Simulation summary

DFT (r2SCAN) predicts that Pt2Cu5Au2 in No. 12 has a bulk elastic modulus of 182 GPa.

DFT (r2SCAN) gives Cr4InGaN2 in P-6m2 a bulk elastic modulus of 138 GPa.

DFT (r2SCAN) gives ScGe2 in No. 141 a bulk elastic modulus of 86 GPa.

DFT (r2SCAN) gives CaIrSn2 in No. 63 a bulk elastic modulus of 85 GPa.

DFT (r2SCAN) gives Ti2CrIr in No. 123 a bulk elastic modulus of 187 GPa.

DFT (r2SCAN) predicts that PdCu3Al2 in No. 70 has a bulk elastic modulus of 156 GPa.

DFT (r2SCAN) gives MnFeGa in No. 194 a bulk elastic modulus of 147 GPa.

DFT (r2SCAN) gives Pt5GaSi in No. 123 a bulk elastic modulus of 233 GPa.

DFT (r2SCAN) gives LaMoAsO in P4/nmm a bulk elastic modulus of 108 GPa.

DFT (r2SCAN) predicts that Ti6CS2 in C2/m has a bulk elastic modulus of 160 GPa.

DFT (r2SCAN) gives Hf2PtSi2 in No. 127 a bulk elastic modulus of 185 GPa.

DFT (r2SCAN) gives MgTaRuRh in No. 216 a bulk elastic modulus of 214 GPa.